Relaxed structures from a DFT study of the etch step (*O)SiF3 + Cl2(g) → *OCl + SiClF3(g) (Cl2 breaking the last Si-O back bond; once the site has reacted with 2 HF) on α-cristobalite SiO2(101) with 4.9 NH2 per nm²

They can include metastable forms, forms that only their symmetry keeps from distorting, and reference structures, such as a clean host or a free molecule. Many lattices were held, and may come from another functional. Learned potentials proposed many of the starting structures, and made any amorphous part.

A slab (1 F, 22 H, 7 N, 56 O and 32 Si atoms), relaxed in r2SCAN+rVV10 with the first 40 atoms held:
118
Lattice="12.8567 0 0 -2.0524 12.6918 0 0 0 22.5" pbc="T T F"
H 7.08 2.814 6
H 3.353 5.987 6
H -0.375 9.16 6
H 8.755 12.333 6
H 1.73 0.184 6.474
H 10.859 3.357 6.474
H 7.132 6.53 6.474
H 3.405 9.703 6.474
O 5.86 1.102 7.332
O 2.133 4.275 7.332
O 11.262 7.448 7.332
O 7.535 10.621 7.332
Si 6.589 2.542 7.355
Si 2.862 5.715 7.355
Si -0.866 8.888 7.355
Si 8.264 12.061 7.355
Si 2.254 0.295 7.843
O 9.267 0.518 7.774
Si 11.383 3.467 7.843
O 5.539 3.691 7.774
Si 7.656 6.64 7.843
O 1.812 6.864 7.774
Si 3.929 9.813 7.843
O 10.941 10.037 7.774
O 0 2.816 7.898
O 9.129 5.989 7.898
O 5.402 9.162 7.898
O 1.675 12.335 7.898
Si 5.232 0.017 8.345
O 2.383 1.84 8.29
Si 1.505 3.19 8.345
O 11.512 5.013 8.29
Si 10.634 6.363 8.345
O 7.785 8.186 8.29
Si 6.907 9.536 8.345
O 4.058 11.358 8.29
O 7.806 2.577 8.414
O 4.078 5.75 8.414
O 0.351 8.923 8.414
O 9.481 12.096 8.414
Si 9.106 1.722 8.846
O 10.409 2.675 8.868
Si 5.376 4.892 8.852
O 6.681 5.846 8.867
Si 1.648 8.065 8.852
O 2.955 9.018 8.867
Si 10.777 11.237 8.852
O -0.773 12.191 8.867
O 5.278 0.641 9.833
O 1.545 3.826 9.824
O 10.677 7.001 9.823
O 6.928 10.17 9.83
O 8.907 1.15 10.344
O 1.437 7.496 10.35
O 10.557 10.669 10.348
O 5.176 4.32 10.351
Si 4.662 0.402 11.302
O 0.177 2.157 11.318
Si 0.945 3.581 11.297
O 9.29 5.346 11.312
Si 10.076 6.76 11.295
O 5.579 8.49 11.332
Si 6.358 9.906 11.311
O 1.845 11.672 11.321
O 3.644 1.603 11.645
O -0.088 4.773 11.642
O 9.052 7.958 11.641
O 5.318 11.084 11.709
Si 9.489 1.336 11.842
Si -1.704 10.827 11.845
Si 5.748 4.474 11.858
Si 2.009 7.656 11.855
O -0.233 10.174 11.919
O 10.952 0.674 11.972
O 7.225 3.835 11.971
O 3.486 7.009 11.952
O 9.603 2.885 12.283
O 5.853 6.024 12.312
O 2.122 9.203 12.312
O -1.594 12.378 12.293
O 5.865 0.433 12.395
Si 12.477 1.069 12.382
O 2.145 3.608 12.379
Si 8.742 4.256 12.377
O 11.272 6.775 12.381
Si 5.002 7.399 12.381
O 7.559 9.948 12.387
Si 1.272 10.586 12.384
O 8.475 0.561 12.843
Si 3.444 2.733 12.801
Si -0.282 5.901 12.796
Si 8.867 9.08 12.802
Si 5.137 12.29 12.759
O 4.761 3.68 12.868
O 1.029 6.855 12.868
O 10.174 10.036 12.87
N -0.167 1.729 13.941
N 8.953 4.915 13.937
N 1.428 11.25 13.927
N 5.195 8.047 13.951
H -0.357 2.722 14.067
H 8.772 5.909 14.065
H 4.872 8.997 14.103
H 1.309 12.245 14.089
F 4.962 11.666 14.206
N 3.186 2.001 14.313
N -0.535 5.159 14.309
N 8.614 8.338 14.315
H 2.214 1.894 14.586
H 11.345 5.059 14.572
H 7.639 8.261 14.589
H 12.335 1.207 14.731
H 8.599 4.393 14.727
H 4.904 7.47 14.729
H 1.265 10.71 14.761
H 3.777 2.237 15.095
H 0.03 5.445 15.094
H 9.19 8.621 15.093

A slab (2 F, 23 H, 7 N, 56 O and 32 Si atoms), relaxed in r2SCAN+rVV10 with the first 40 atoms held:
120
Lattice="12.8567 0 0 -2.0524 12.6918 0 0 0 22.5" pbc="T T F"
H 7.08 2.814 6
H 3.353 5.987 6
H -0.375 9.16 6
H 8.755 12.333 6
H 1.73 0.184 6.474
H 10.859 3.357 6.474
H 7.132 6.53 6.474
H 3.405 9.703 6.474
O 5.86 1.102 7.332
O 2.133 4.275 7.332
O 11.262 7.448 7.332
O 7.535 10.621 7.332
Si 6.589 2.542 7.355
Si 2.862 5.715 7.355
Si -0.866 8.888 7.355
Si 8.264 12.061 7.355
Si 2.254 0.295 7.843
O 9.267 0.518 7.774
Si 11.383 3.467 7.843
O 5.539 3.691 7.774
Si 7.656 6.64 7.843
O 1.812 6.864 7.774
Si 3.929 9.813 7.843
O 10.941 10.037 7.774
O 0 2.816 7.898
O 9.129 5.989 7.898
O 5.402 9.162 7.898
O 1.675 12.335 7.898
Si 5.232 0.017 8.345
O 2.383 1.84 8.29
Si 1.505 3.19 8.345
O 11.512 5.013 8.29
Si 10.634 6.363 8.345
O 7.785 8.186 8.29
Si 6.907 9.536 8.345
O 4.058 11.358 8.29
O 7.806 2.577 8.414
O 4.078 5.75 8.414
O 0.351 8.923 8.414
O 9.481 12.096 8.414
Si 9.103 1.72 8.849
O 10.409 2.67 8.871
Si 5.376 4.894 8.85
O 6.681 5.847 8.866
Si 1.647 8.066 8.855
O 2.954 9.02 8.864
Si 10.778 11.237 8.854
O -0.772 12.19 8.864
O 5.305 0.617 9.847
O 1.528 3.832 9.822
O 10.66 7.017 9.816
O 6.983 10.151 9.825
O 8.872 1.134 10.346
O 5.174 4.325 10.346
O 1.44 7.516 10.358
O 10.559 10.684 10.353
H 5.351 11.884 10.761
Si 4.618 0.49 11.305
O 0.072 2.241 11.321
Si 0.884 3.641 11.285
O 9.162 5.48 11.32
Si 10.018 6.854 11.283
Si 6.315 9.98 11.283
O 5.508 8.583 11.387
O 1.811 11.763 11.39
O 3.585 1.714 11.524
O 5.27 11.216 11.454
O -0.117 4.87 11.587
O 9.038 8.1 11.587
Si 9.441 1.423 11.843
Si 5.707 4.518 11.862
Si 1.973 7.712 11.875
Si -1.743 10.896 11.861
O 10.88 0.725 12.02
O 7.178 3.866 12.022
O 3.445 7.062 12.018
O -0.271 10.252 11.984
O 9.602 3.002 12.142
O 5.819 6.079 12.276
O 2.081 9.266 12.307
O -1.642 12.461 12.259
O 5.77 0.645 12.429
Si 12.413 1.138 12.391
O 2.065 3.65 12.39
Si 8.701 4.334 12.362
O 11.204 6.83 12.38
Si 4.97 7.452 12.413
O 7.474 10.032 12.404
Si 1.244 10.651 12.431
Si 3.386 2.778 12.747
Si -0.337 5.963 12.773
Si 8.804 9.177 12.786
O 8.411 0.777 12.906
O 4.687 3.744 12.851
O 0.961 6.932 12.873
O 10.1 10.148 12.884
Si 6.955 0.445 13.471
N -0.207 1.789 13.948
N 8.951 4.929 13.94
N 5.204 8.053 13.996
N 1.415 11.294 13.983
H -0.371 2.786 14.077
H 8.781 5.922 14.094
H 1.279 12.29 14.132
N 3.17 1.966 14.227
H 4.914 9.01 14.169
F 4.899 11.723 14.169
N -0.584 5.177 14.265
N 8.564 8.375 14.271
H 2.21 1.879 14.542
H 11.294 5.062 14.519
H 7.588 8.266 14.534
H 12.3 1.272 14.743
F 6.68 1.461 14.661
H 8.579 4.39 14.711
H 4.904 7.468 14.765
H 1.196 10.758 14.808
H 3.811 2.146 14.985
H -0.029 5.459 15.059
H 9.125 8.653 15.063

A slab (2 F, 23 H, 7 N, 56 O and 32 Si atoms), relaxed in r2SCAN+rVV10 with the first 40 atoms held:
120
Lattice="12.8567 0 0 -2.0524 12.6918 0 0 0 22.5" pbc="T T F"
H 7.08 2.814 6
H 3.353 5.987 6
H -0.375 9.16 6
H 8.755 12.333 6
H 1.73 0.184 6.474
H 10.859 3.357 6.474
H 7.132 6.53 6.474
H 3.405 9.703 6.474
O 5.86 1.102 7.332
O 2.133 4.275 7.332
O 11.262 7.448 7.332
O 7.535 10.621 7.332
Si 6.589 2.542 7.355
Si 2.862 5.715 7.355
Si -0.866 8.888 7.355
Si 8.264 12.061 7.355
Si 2.254 0.295 7.843
O 9.267 0.518 7.774
Si 11.383 3.467 7.843
O 5.539 3.691 7.774
Si 7.656 6.64 7.843
O 1.812 6.864 7.774
Si 3.929 9.813 7.843
O 10.941 10.037 7.774
O 0 2.816 7.898
O 9.129 5.989 7.898
O 5.402 9.162 7.898
O 1.675 12.335 7.898
Si 5.232 0.017 8.345
O 2.383 1.84 8.29
Si 1.505 3.19 8.345
O 11.512 5.013 8.29
Si 10.634 6.363 8.345
O 7.785 8.186 8.29
Si 6.907 9.536 8.345
O 4.058 11.358 8.29
O 7.806 2.577 8.414
O 4.078 5.75 8.414
O 0.351 8.923 8.414
O 9.481 12.096 8.414
Si 9.104 1.72 8.849
O 10.409 2.674 8.866
Si 5.377 4.892 8.852
O 6.682 5.845 8.866
Si 1.647 8.064 8.854
O 2.954 9.024 8.875
Si 10.778 11.238 8.85
O -0.77 12.189 8.867
O 5.279 0.639 9.836
O 1.541 3.823 9.825
O 10.67 7.002 9.823
O 6.922 10.161 9.83
O 8.902 1.145 10.343
O 5.175 4.315 10.348
O 10.565 10.67 10.345
O 1.44 7.501 10.353
Si 4.655 0.443 11.306
O 0.128 2.181 11.314
Si 0.919 3.592 11.292
O 9.232 5.397 11.324
Si 10.053 6.792 11.294
O 5.678 8.344 11.277
Si 6.327 9.835 11.293
H 4.265 10.656 11.419
O 1.976 11.646 11.386
O 3.53 1.568 11.582
O -0.097 4.801 11.621
O 9.054 8.014 11.622
O 5.156 10.886 11.71
Si 9.481 1.358 11.836
Si -1.705 10.853 11.842
Si 5.733 4.416 11.864
Si 2.011 7.653 11.861
O -0.219 10.22 11.914
O 10.929 0.668 11.99
O 7.219 3.789 11.965
O 3.49 7.011 11.951
O 9.632 2.925 12.215
O 2.126 9.203 12.32
O -1.597 12.408 12.274
O 5.814 0.635 12.413
Si 12.452 1.084 12.382
O 2.109 3.6 12.388
Si 8.728 4.264 12.364
O 5.818 5.944 12.385
O 11.253 6.79 12.378
Si 5.022 7.35 12.377
O 7.519 9.98 12.369
Si 1.283 10.591 12.418
Si 3.393 2.683 12.769
O 4.737 3.584 12.828
Si -0.299 5.915 12.788
Si 8.842 9.13 12.786
O 8.47 0.639 12.873
O 1.017 6.864 12.869
O 10.158 10.079 12.865
Si 6.997 0.52 13.471
N -0.183 1.739 13.942
N 8.923 4.887 13.939
N 5.216 8.069 13.916
H 4.94 9.041 14.012
N 1.398 11.249 13.966
H -0.36 2.734 14.069
H 8.737 5.878 14.08
H 1.306 12.252 14.107
N 3.172 1.92 14.274
N -0.555 5.158 14.293
N 8.591 8.378 14.295
F 4.835 11.908 14.349
F 6.804 1.708 14.509
H 11.324 5.046 14.549
H 2.204 1.816 14.566
H 7.615 8.282 14.559
H 12.311 1.22 14.73
H 8.54 4.35 14.706
H 4.885 7.548 14.717
H 1.114 10.732 14.783
H 3.772 2.181 15.042
H 0.001 5.444 15.085
H 9.155 8.666 15.08

A slab (2 F, 23 H, 7 N, 56 O and 32 Si atoms), relaxed in r2SCAN+rVV10 with the first 40 atoms held:
120
Lattice="12.8567 0 0 -2.0524 12.6918 0 0 0 22.5" pbc="T T F"
H 7.08 2.814 6
H 3.353 5.987 6
H -0.375 9.16 6
H 8.755 12.333 6
H 1.73 0.184 6.474
H 10.859 3.357 6.474
H 7.132 6.53 6.474
H 3.405 9.703 6.474
O 5.86 1.102 7.332
O 2.133 4.275 7.332
O 11.262 7.448 7.332
O 7.535 10.621 7.332
Si 6.589 2.542 7.355
Si 2.862 5.715 7.355
Si -0.866 8.888 7.355
Si 8.264 12.061 7.355
Si 2.254 0.295 7.843
O 9.267 0.518 7.774
Si 11.383 3.467 7.843
O 5.539 3.691 7.774
Si 7.656 6.64 7.843
O 1.812 6.864 7.774
Si 3.929 9.813 7.843
O 10.941 10.037 7.774
O 0 2.816 7.898
O 9.129 5.989 7.898
O 5.402 9.162 7.898
O 1.675 12.335 7.898
Si 5.232 0.017 8.345
O 2.383 1.84 8.29
Si 1.505 3.19 8.345
O 11.512 5.013 8.29
Si 10.634 6.363 8.345
O 7.785 8.186 8.29
Si 6.907 9.536 8.345
O 4.058 11.358 8.29
O 7.806 2.577 8.414
O 4.078 5.75 8.414
O 0.351 8.923 8.414
O 9.481 12.096 8.414
Si 9.104 1.72 8.849
O 10.408 2.674 8.866
Si 5.377 4.892 8.852
O 6.682 5.844 8.866
Si 1.647 8.065 8.853
O 2.956 9.023 8.875
Si 10.779 11.239 8.851
O -0.77 12.19 8.866
O 5.275 0.648 9.833
O 1.538 3.821 9.826
O 10.67 6.998 9.824
O 6.919 10.155 9.834
O 8.898 1.142 10.342
O 5.172 4.311 10.345
O 10.572 10.676 10.349
O 1.442 7.504 10.354
Si 4.644 0.407 11.295
O 0.121 2.171 11.308
Si 0.919 3.579 11.293
O 9.252 5.374 11.325
Si 10.062 6.776 11.298
O 5.718 8.298 11.269
Si 6.34 9.8 11.298
O 2 11.593 11.323
H 4.285 10.657 11.351
O 3.505 1.509 11.604
O -0.094 4.787 11.632
O 9.057 7.992 11.632
O 5.153 10.828 11.738
Si 9.477 1.338 11.837
Si -1.699 10.857 11.848
O 7.224 3.772 11.947
Si 5.732 4.387 11.861
O 3.504 6.994 11.931
Si 2.027 7.639 11.858
O -0.204 10.253 11.918
O 10.926 0.652 11.984
O 9.624 2.9 12.237
O 2.157 9.188 12.323
O -1.599 12.408 12.294
O 5.807 0.595 12.399
Si 12.444 1.083 12.385
O 2.115 3.575 12.382
Si 8.729 4.247 12.364
O 5.81 5.906 12.409
O 11.266 6.783 12.377
Si 5.035 7.323 12.372
O 7.524 9.955 12.38
Si 1.308 10.571 12.404
Si 3.387 2.648 12.773
O 4.746 3.529 12.81
Si -0.288 5.909 12.793
Si 8.855 9.113 12.793
O 8.465 0.6 12.864
O 1.035 6.849 12.864
O 10.169 10.064 12.857
Si 6.989 0.504 13.456
N -0.202 1.749 13.939
N 8.91 4.879 13.936
N 5.218 8.061 13.903
H 4.983 9.045 13.974
N 1.373 11.172 13.986
H -0.387 2.742 14.067
H 8.716 5.869 14.072
H 1.138 12.149 14.146
N 3.158 1.924 14.293
N -0.544 5.166 14.304
N 8.618 8.376 14.308
F 4.794 11.904 14.356
F 6.802 1.704 14.48
H 2.178 10.923 14.543
H 2.195 1.843 14.602
H 11.337 5.067 14.569
H 7.653 8.297 14.611
H 12.315 1.225 14.734
H 8.531 4.342 14.705
H 4.859 7.568 14.71
H 3.784 2.161 15.049
H 0.023 5.449 15.089
H 9.231 8.615 15.072

A slab (3 F, 24 H, 7 N, 56 O and 32 Si atoms), relaxed in r2SCAN+rVV10 with the first 40 atoms held:
122
Lattice="12.8567 0 0 -2.0524 12.6918 0 0 0 22.5" pbc="T T F"
H 7.08 2.814 6
H 3.353 5.987 6
H -0.375 9.16 6
H 8.755 12.333 6
H 1.73 0.184 6.474
H 10.859 3.357 6.474
H 7.132 6.53 6.474
H 3.405 9.703 6.474
O 5.86 1.102 7.332
O 2.133 4.275 7.332
O 11.262 7.448 7.332
O 7.535 10.621 7.332
Si 6.589 2.542 7.355
Si 2.862 5.715 7.355
Si -0.866 8.888 7.355
Si 8.264 12.061 7.355
Si 2.254 0.295 7.843
O 9.267 0.518 7.774
Si 11.383 3.467 7.843
O 5.539 3.691 7.774
Si 7.656 6.64 7.843
O 1.812 6.864 7.774
Si 3.929 9.813 7.843
O 10.941 10.037 7.774
O 0 2.816 7.898
O 9.129 5.989 7.898
O 5.402 9.162 7.898
O 1.675 12.335 7.898
Si 5.232 0.017 8.345
O 2.383 1.84 8.29
Si 1.505 3.19 8.345
O 11.512 5.013 8.29
Si 10.634 6.363 8.345
O 7.785 8.186 8.29
Si 6.907 9.536 8.345
O 4.058 11.358 8.29
O 7.806 2.577 8.414
O 4.078 5.75 8.414
O 0.351 8.923 8.414
O 9.481 12.096 8.414
Si 9.101 1.719 8.846
O 10.408 2.671 8.871
Si 5.376 4.89 8.855
O 6.681 5.845 8.867
Si 1.648 8.064 8.852
O 2.956 9.022 8.874
Si 10.779 11.238 8.85
O -0.773 12.192 8.867
O 5.266 0.648 9.827
O 1.567 3.858 9.809
O 10.666 7.008 9.822
O 6.922 10.17 9.829
O 8.886 1.139 10.345
O 1.453 7.49 10.35
O 10.577 10.664 10.345
O 5.183 4.31 10.352
Si 4.674 0.436 11.315
O 0.28 2.176 11.317
Si 1.002 3.621 11.296
O 9.302 5.361 11.332
Si 10.079 6.781 11.304
O 5.706 8.341 11.286
Si 6.339 9.833 11.292
O 1.945 11.648 11.347
H 4.255 10.552 11.526
O 3.562 1.569 11.63
O -0.054 4.792 11.643
O 9.054 7.98 11.653
O 5.148 10.868 11.718
O 11.058 0.693 11.801
Si 9.583 1.329 11.782
Si 2.042 7.654 11.849
Si -1.673 10.825 11.837
O 7.265 3.796 11.928
Si 5.773 4.404 11.858
O 3.519 7.006 11.939
O -0.202 10.161 11.911
O 9.651 2.872 12.247
H 6.621 0.05 12.3
Si 12.549 1.071 12.337
O 2.176 9.212 12.279
O -1.528 12.377 12.273
O 5.836 0.604 12.426
O 2.207 3.67 12.37
Si 8.767 4.233 12.362
O 5.856 5.937 12.373
O 11.292 6.796 12.371
Si 5.05 7.333 12.376
O 7.543 9.999 12.358
Si 1.298 10.585 12.39
Si 3.447 2.704 12.793
Si -0.262 5.923 12.794
Si 8.857 9.126 12.793
O 8.706 0.476 12.873
O 4.807 3.581 12.859
O 1.051 6.878 12.87
O 10.177 10.065 12.857
N -0.2 1.704 13.912
N 8.966 4.849 13.94
N 5.247 8.041 13.92
N 1.405 11.23 13.944
H 4.97 9.01 14.032
H -0.384 2.694 14.059
H 8.761 5.833 14.094
H 1.418 12.236 14.086
N 3.167 1.973 14.303
N -0.52 5.182 14.306
N 8.592 8.405 14.313
Si 6.841 12.575 14.334
H 2.189 1.839 14.544
H 7.612 8.277 14.55
H 11.361 5.069 14.563
F 5.844 11.401 14.622
F 8.305 12.055 14.601
H 12.312 1.154 14.687
H 8.631 4.296 14.717
H 4.922 7.509 14.717
H 1.017 10.751 14.741
H 3.706 2.274 15.1
H 0.038 5.47 15.095
H 9.111 8.758 15.104
F 8.629 0.996 15.418

A slab (3 F, 24 H, 7 N, 56 O and 32 Si atoms), relaxed in r2SCAN+rVV10 with the first 40 atoms held:
122
Lattice="12.8567 0 0 -2.0524 12.6918 0 0 0 22.5" pbc="T T F"
H 7.08 2.814 6
H 3.353 5.987 6
H -0.375 9.16 6
H 8.755 12.333 6
H 1.73 0.184 6.474
H 10.859 3.357 6.474
H 7.132 6.53 6.474
H 3.405 9.703 6.474
O 5.86 1.102 7.332
O 2.133 4.275 7.332
O 11.262 7.448 7.332
O 7.535 10.621 7.332
Si 6.589 2.542 7.355
Si 2.862 5.715 7.355
Si -0.866 8.888 7.355
Si 8.264 12.061 7.355
Si 2.254 0.295 7.843
O 9.267 0.518 7.774
Si 11.383 3.467 7.843
O 5.539 3.691 7.774
Si 7.656 6.64 7.843
O 1.812 6.864 7.774
Si 3.929 9.813 7.843
O 10.941 10.037 7.774
O 0 2.816 7.898
O 9.129 5.989 7.898
O 5.402 9.162 7.898
O 1.675 12.335 7.898
Si 5.232 0.017 8.345
O 2.383 1.84 8.29
Si 1.505 3.19 8.345
O 11.512 5.013 8.29
Si 10.634 6.363 8.345
O 7.785 8.186 8.29
Si 6.907 9.536 8.345
O 4.058 11.358 8.29
O 7.806 2.577 8.414
O 4.078 5.75 8.414
O 0.351 8.923 8.414
O 9.481 12.096 8.414
Si 9.1 1.719 8.845
O 10.408 2.668 8.874
Si 5.375 4.893 8.851
O 6.681 5.847 8.866
Si 1.648 8.065 8.852
O 2.955 9.019 8.865
Si 10.778 11.237 8.853
O -0.774 12.192 8.864
O 5.286 0.616 9.845
O 1.558 3.868 9.805
O 10.667 7.027 9.813
O 6.977 10.153 9.829
O 8.87 1.127 10.349
O 5.179 4.318 10.346
O 1.445 7.493 10.348
O 10.561 10.679 10.352
H 5.456 11.949 10.912
Si 4.601 0.458 11.31
O 0.243 2.221 11.321
Si 0.972 3.662 11.289
O 9.223 5.456 11.317
Si 10.051 6.846 11.288
Si 6.328 9.967 11.291
O 1.746 11.741 11.318
O 5.529 8.572 11.405
O 5.276 11.197 11.495
O 3.605 1.71 11.557
O -0.08 4.845 11.611
O 9.053 8.074 11.616
O 11.027 0.738 11.823
Si 9.571 1.408 11.784
Si 5.753 4.496 11.849
Si 2.003 7.695 11.855
Si -1.711 10.86 11.853
O 7.232 3.859 11.966
O 3.473 7.038 11.987
O -0.264 10.163 11.962
O 9.654 2.973 12.148
Si 12.527 1.111 12.343
Si 8.744 4.308 12.345
O 5.859 6.059 12.266
O 2.123 9.255 12.261
O -1.552 12.419 12.261
O 2.162 3.718 12.378
O 11.246 6.825 12.374
Si 4.992 7.419 12.409
O 7.503 10.039 12.4
Si 1.246 10.62 12.381
O 5.709 0.532 12.491
H 4.241 12.452 12.535
Si 3.44 2.79 12.766
Si -0.299 5.957 12.78
Si 8.826 9.17 12.798
O 8.671 0.654 12.917
O 4.768 3.718 12.869
O 1.001 6.925 12.871
O 10.121 10.139 12.884
N -0.215 1.743 13.918
N 8.982 4.892 13.93
N 1.417 11.258 13.935
N 5.211 7.996 14.004
H -0.401 2.732 14.068
H 8.787 5.877 14.098
H 1.342 12.258 14.088
H 4.872 8.93 14.205
N 3.163 2.023 14.255
N -0.554 5.191 14.281
N 8.574 8.393 14.293
Si 6.695 12.69 14.355
H 11.327 5.088 14.545
H 7.598 8.272 14.547
F 5.657 11.523 14.512
H 2.2 1.936 14.558
H 12.315 1.187 14.696
H 8.642 4.333 14.702
F 8.125 12.129 14.701
H 4.943 7.375 14.757
H 1.156 10.73 14.753
H 3.806 2.143 15.022
H 0.018 5.458 15.068
H 9.12 8.699 15.085
F 8.413 1.065 15.465

A slab (3 F, 24 H, 7 N, 56 O and 32 Si atoms), relaxed in r2SCAN+rVV10 with the first 40 atoms held:
122
Lattice="12.8567 0 0 -2.0524 12.6918 0 0 0 22.5" pbc="T T F"
H 7.08 2.814 6
H 3.353 5.987 6
H -0.375 9.16 6
H 8.755 12.333 6
H 1.73 0.184 6.474
H 10.859 3.357 6.474
H 7.132 6.53 6.474
H 3.405 9.703 6.474
O 5.86 1.102 7.332
O 2.133 4.275 7.332
O 11.262 7.448 7.332
O 7.535 10.621 7.332
Si 6.589 2.542 7.355
Si 2.862 5.715 7.355
Si -0.866 8.888 7.355
Si 8.264 12.061 7.355
Si 2.254 0.295 7.843
O 9.267 0.518 7.774
Si 11.383 3.467 7.843
O 5.539 3.691 7.774
Si 7.656 6.64 7.843
O 1.812 6.864 7.774
Si 3.929 9.813 7.843
O 10.941 10.037 7.774
O 0 2.816 7.898
O 9.129 5.989 7.898
O 5.402 9.162 7.898
O 1.675 12.335 7.898
Si 5.232 0.017 8.345
O 2.383 1.84 8.29
Si 1.505 3.19 8.345
O 11.512 5.013 8.29
Si 10.634 6.363 8.345
O 7.785 8.186 8.29
Si 6.907 9.536 8.345
O 4.058 11.358 8.29
O 7.806 2.577 8.414
O 4.078 5.75 8.414
O 0.351 8.923 8.414
O 9.481 12.096 8.414
Si 9.103 1.722 8.841
Si 1.648 8.065 8.848
O 10.409 2.673 8.871
Si 5.376 4.893 8.852
O 6.684 5.842 8.867
O 2.954 9.017 8.867
Si 10.779 11.238 8.854
O -0.775 12.194 8.865
O 5.283 0.63 9.843
O 1.547 3.844 9.816
O 10.679 7.003 9.822
O 6.924 10.165 9.832
O 8.894 1.146 10.34
O 5.168 4.316 10.347
O 1.427 7.484 10.339
O 10.582 10.673 10.356
O 1.684 11.655 11.183
Si 4.54 0.373 11.25
O 0.217 2.172 11.322
Si 0.959 3.609 11.293
O 9.288 5.365 11.323
Si 10.075 6.781 11.297
O 5.702 8.317 11.265
Si 6.306 9.823 11.287
O 3.504 1.591 11.522
O -0.089 4.787 11.637
O 9.061 7.988 11.631
O 5.062 10.763 11.695
Si 9.536 1.354 11.799
Si 2.017 7.647 11.835
H 5.131 11.718 11.815
O 10.993 0.687 11.892
O 7.239 3.802 11.924
Si 5.743 4.403 11.857
O 3.493 7.003 11.919
Si -1.73 10.832 11.872
O -0.28 10.143 12.035
O 9.622 2.896 12.27
O 2.121 9.204 12.267
Si 1.26 10.573 12.318
O -1.574 12.387 12.305
Si 12.5 1.082 12.368
O 2.159 3.651 12.376
Si 8.735 4.26 12.365
O 5.805 5.925 12.399
O 11.273 6.791 12.382
Si 5.021 7.339 12.358
O 7.5 9.947 12.375
O 5.645 0.33 12.457
Si 3.41 2.676 12.735
O 8.56 0.54 12.831
O 4.781 3.534 12.825
Si -0.28 5.916 12.793
Si 8.817 9.1 12.793
O 1.038 6.861 12.862
O 10.101 10.087 12.879
H 3.278 12.422 13.162
N 1.609 11.316 13.819
N -0.211 1.738 13.934
N 8.904 4.899 13.936
N 5.189 8.068 13.899
H 4.892 9.036 13.963
H 1.197 12.224 14.029
H -0.394 2.733 14.053
H 8.734 5.897 14.055
N 3.137 1.893 14.226
Si 8.069 0.659 14.333
N -0.538 5.174 14.306
N 8.565 8.337 14.297
H 2.162 1.844 14.509
F 7.31 2.004 14.632
H 11.346 5.081 14.579
H 7.592 8.258 14.577
H 1.647 10.743 14.649
H 12.253 1.22 14.709
H 8.479 4.385 14.697
H 4.829 7.554 14.693
F 5.084 12.151 14.731
H 3.737 2.127 15.003
H 0.043 5.435 15.088
H 9.157 8.579 15.077
F 9.293 0.628 15.328

A slab (3 F, 24 H, 7 N, 56 O and 32 Si atoms), relaxed in r2SCAN+rVV10 with the first 40 atoms held:
122
Lattice="12.8567 0 0 -2.0524 12.6918 0 0 0 25" pbc="T T F"
H 7.08 2.814 6
H 3.353 5.987 6
H -0.375 9.16 6
H 8.755 12.333 6
H 1.73 0.184 6.474
H 10.859 3.357 6.474
H 7.132 6.53 6.474
H 3.405 9.703 6.474
O 5.86 1.102 7.332
O 2.133 4.275 7.332
O 11.262 7.448 7.332
O 7.535 10.621 7.332
Si 6.589 2.542 7.355
Si 2.862 5.715 7.355
Si -0.866 8.888 7.355
Si 8.264 12.061 7.355
Si 2.254 0.295 7.843
O 9.267 0.518 7.774
Si 11.383 3.467 7.843
O 5.539 3.691 7.774
Si 7.656 6.64 7.843
O 1.812 6.864 7.774
Si 3.929 9.813 7.843
O 10.941 10.037 7.774
O 0 2.816 7.898
O 9.129 5.989 7.898
O 5.402 9.162 7.898
O 1.675 12.335 7.898
Si 5.232 0.017 8.345
O 2.383 1.84 8.29
Si 1.505 3.19 8.345
O 11.512 5.013 8.29
Si 10.634 6.363 8.345
O 7.785 8.186 8.29
Si 6.907 9.536 8.345
O 4.058 11.358 8.29
O 7.806 2.577 8.414
O 4.078 5.75 8.414
O 0.351 8.923 8.414
O 9.481 12.096 8.414
Si 9.103 1.722 8.841
Si 1.649 8.065 8.848
O 10.409 2.672 8.871
Si 5.376 4.893 8.852
O 6.684 5.842 8.866
O 2.955 9.017 8.868
Si 10.78 11.238 8.854
O -0.775 12.194 8.865
O 5.282 0.631 9.844
O 1.546 3.845 9.816
O 10.678 7.003 9.823
O 6.922 10.165 9.831
O 8.892 1.145 10.34
O 5.168 4.316 10.347
O 1.428 7.484 10.339
O 10.582 10.673 10.356
O 1.684 11.656 11.184
Si 4.54 0.374 11.251
O 0.214 2.171 11.322
Si 0.955 3.609 11.292
O 9.284 5.366 11.322
Si 10.073 6.781 11.296
O 5.697 8.319 11.266
Si 6.304 9.825 11.286
O 3.504 1.592 11.522
O -0.092 4.787 11.636
O 9.059 7.988 11.633
O 5.061 10.766 11.693
Si 9.533 1.354 11.799
Si 2.016 7.648 11.836
H 5.131 11.722 11.814
O 10.989 0.685 11.894
O 7.237 3.801 11.93
Si 5.741 4.404 11.858
O 3.491 7.003 11.924
Si -1.731 10.834 11.872
O -0.281 10.144 12.035
O 9.621 2.897 12.268
O 2.12 9.205 12.268
Si 1.259 10.574 12.319
O -1.576 12.388 12.305
Si 12.496 1.082 12.369
O 2.156 3.651 12.375
Si 8.733 4.261 12.366
O 5.804 5.926 12.4
O 11.27 6.789 12.382
Si 5.019 7.34 12.36
O 7.498 9.949 12.374
O 5.645 0.333 12.458
Si 3.407 2.677 12.734
O 8.556 0.545 12.834
O 4.776 3.537 12.825
Si -0.283 5.916 12.793
Si 8.814 9.102 12.793
O 1.035 6.861 12.861
O 10.1 10.089 12.879
H 3.28 12.422 13.162
N 1.609 11.316 13.82
N -0.215 1.741 13.934
N 8.907 4.9 13.937
N 5.191 8.069 13.9
H 4.893 9.037 13.966
H 1.197 12.224 14.03
H -0.395 2.737 14.05
H 8.737 5.897 14.057
N 3.133 1.895 14.225
Si 8.082 0.666 14.341
N -0.54 5.173 14.305
N 8.565 8.343 14.299
H 2.158 1.846 14.508
F 7.331 2.015 14.648
H 11.343 5.078 14.577
H 7.592 8.261 14.578
H 12.243 1.227 14.708
H 8.485 4.385 14.699
H 4.837 7.555 14.695
H 1.644 10.742 14.65
F 5.094 12.165 14.75
H 3.733 2.129 15.003
H 0.038 5.438 15.088
H 9.155 8.593 15.079
F 9.316 0.632 15.323
